Calculated properties

amorphous Ta2O5 surface with a coverage of 4.7 OH/nm², etch step *Ta + *OH + HCl(g) + H2O(g) → *Ta-Cl + H2O(g) + H2O(g) (HCl turning OH into H2O, with H2O as the proton's relay), initial-state d(Ta–O) = 1.90, 1.90, 1.90, 2.04, 2.09, 2.10 Å, 1.27 nm² surface cell; r²SCAN+rVV10 (remark: one patch of a glass that a learned potential made; the saddle covers only a later part of the step; the surface is metastable, as it has a lower form); Ta-Cl distance at the transition state (a bond that the reaction forms): 3.09 Å; O-H distance at the transition state (a bond that the reaction forms, shorter of two): 1.00 Å; O-H distance at the transition state (a bond that the reaction forms, longer of two): 1.05 Å; Cl-H distance at the transition state (a bond that the reaction breaks): 2.00 Å; O-H distance at the transition state (a bond that the reaction breaks): 1.44 Å; O-Ta distance at the transition state (a bond that the reaction breaks): 2.17 Å